Simulation summary

## pristine W(110), Cl atom (bonded to 3 W of the surface) of reacted TaCl5 (split into Cl4Ta (on W) and Cl (on W)), surface coverage 0.88 nm⁻²
r2SCAN+rVV10 results
remark: other products may be lower
minimum adsorbate–substrate bond length d(Cl–W): 2.48 Å
largest Cl(adsorbate)–W(surface) bond distance: 2.59 Å
perpendicular height above the outermost heavy atom of the adsorbate-free substrate: 1.9 Å